Sc5Bi(100) (space group Cmmm), 4.5 Å thick by LDA → DOS within ~0.2 eV of E_F 2.095 states/eV per atom
Nb6FeSn2 (space group P31m) by optB88-vdW → DOS within ~0.4 eV of E_F 0.820 states/eV per atom
Ac2SH4 (space group R-3m), P substitutional on S, site fraction 1/7 by r²SCAN → unit-cell edge length a 4.213 Å, c lattice constant 22.83 Å, ⟨d_NN⟩ (dopant site, 14-fold coordination) 3.201 Å, relative change in mean atomic volume 0.304 %
Na2In2AsP (space group P-1) by SevenNet-l3i5 (machine-learned potential) → E_form -0.4 eV per atom
Sr2InTaO6 (space group C2/m), neutral Sr vacancy, 30-atom host supercell, chemical potentials taken from the elemental phases by PET-OMat-S (machine-learned potential) → ΔE_f 8.5 eV
Hf3WPd4Si4 (space group Pm) by SevenNet-0 (machine-learned potential) → compression modulus 183 GPa
NbIr8 (space group I4/mmm), (110) surface, 5.8 Å film by r²SCAN → vacuum work function 5.1 eV
Au3Cu (space group Pm-3m), Y substituting for Au, 1 in 24 by PBEsol → DOS within ~0.4 eV of E_F 0.324 states/eV per atom